compound & symmetry & system & theory & remark & result & measured \\
\hline
WMoTe4 & C2/m & sheet, 3 layers & PBE+D3(BJ) & - & electron affinity (EA) 3.8 eV & - \\
trigonal Cd3Zn3TeS2Se3(10-10) surface & P31m, trigonal & t_film = 18.9 Å & PBE & - & VBM depth below vacuum 5.6 eV & - \\
trigonal In3GaTe2Se2 & P3m1, trigonal & Hg_{In} center (site 1 of 3), doped with 16.7% mercury & PBE+D3(BJ) & - & lattice constant a 4.095 Å; c-axis length 16.76 Å; average distance from the impurity site to the 4 nearest atoms 2.787 Å; relative change in volume per atom -1.495 % & - \\
rhombohedral iron palladium(11-20) surface & R-3m, rhombohedral & t_film = 6.7 Å & PBEsol & - & average nearest-neighbor distance 2.542 Å; separation of the film's two opposite outermost atomic planes 5.346 Å; minimum distance between any two atoms 2.437 Å & - \\
GaB5As6 & Pmm2 & neutral B-on-As antisite (site 3 of 4), 24-atom cell, from the pure elements & vdW-DF-cx & doubtful: it includes the strain energy of another functional's geometry & defect formation enthalpy ΔH_f 2.1 eV & - \\
alpha-cristobalite silicon(IV) oxide(001) surface & P4_32_12, tetragonal & t_film = 8.8 Å & PBE+D3(BJ) & - & VBM depth below vacuum 8.1 eV & SiO2 (amorphous): ionisation energy 9.4 eV \\
tetragonal ordered Sc0.5Al0.5N(110) surface & P4/mmm, tetragonal & t_film = 4.3 Å & r²SCAN & - & γ_surf 1.2 J/m² & - \\
N-phase sodium metaniobate(11-20) surface & - & t_film = 5.4 Å & PBE0@PBE & - & electron affinity (EA) 1.2 eV & - \\